Calculated properties

Calculations on SiBr4 adsorbate on a clean RuAl(110) substrate (adsorbed without dissociation, 1.00/nm²) with rev-vdW-DF2 (remark: at best metastable, as a reacted form is lower in r2SCAN+rVV10) yield a shortest adsorbate–surface Br–Ru distance of 2.64 Å.